## La2Zn2In (P4/mbm), (100) surface, 14.4 Å film
r2SCAN+SOC results
DOS within ~0.2 eV of EF: 0.817 states/eV per atom

## Sr2Pt2InSn3 (Cm, No. 8)
MGGAC results
DOS within ~0.2 eV of EF: 0.355 states/eV per atom

## FePd3 (R-3m), (11-20) surface, 5.4 Å film
PBEsol+SOC results
DOS within ~0.2 eV of EF: 1.216 states/eV per atom
maximum local spin moment: 3.181 μ_B
magnitude of the largest atomic orbital magnetic moment: 0.070 μ_B

## V5GaAl2(100) (I4/mmm, No. 139), d_slab = 9.1 Å
WC results
DOS within ~0.2 eV of EF: 0.913 states/eV per atom

## Ir2Si (Fm-3m), (311) surface, 11.8 Å film
mBEEF results
DOS within ~0.2 eV of EF: 0.850 states/eV per atom

## Ti2MoMn3(110) (P4/mmm, No. 123), d_slab = 8.3 Å
DFT (PBEsol) results
DOS within ~0.2 eV of EF: 0.998 states/eV per atom
electron spin polarization in an energy window around EF: -22.69 %
maximum local spin moment: 1.869 μ_B

## Y3N2 (R-3m, No. 166)
DFT (PBEsol) results
DOS within ~0.2 eV of EF: 0.650 states/eV per atom

## Pd8SbSe2(110) (C2/m, No. 12), d_slab = 7.7 Å
r2SCAN meta-GGA results
DOS within ~0.2 eV of EF: 0.526 states/eV per atom